{"formula": "Sn2BaS5", "sg": "Pccn, no. 56", "xc": "an independent-particle absorption spectrum (r2SCAN+rVV10, shifted to HSE06's gap)", "birefringence value (Δn) at λ = 589 nm": 0.116, "refractive index n (λ = 589 nm)": 2.72, "calculated optical absorption edge minus bandgap [eV]": 0.25}